Pd$_{2}$Au$_{6}$Al [C2/m], (100) face, 7.0 Å thin film
functional: DFT-PBEsol
DOS within ~0.2 eV of E$_{F}$: 0.335 states/eV per atom

CaGa$_{4}$ [I4/mmm], La-for-Ca substitution (La$_{\mathrm{Ca}}$), substitution level 1/9
functional: DFT-PBEsol
DOS within ~0.4 eV of E$_{F}$: 0.255 states/eV per atom